AM05 run on CaPb2SnTe2S2 (space group P2/m) (remark: doubtful: it includes the strain energy of another functional's geometry) finished: mixing energy relative to CaPb2SnTe4 and CaPb2SnS4 in the P2/m structure = 78.65 meV/atom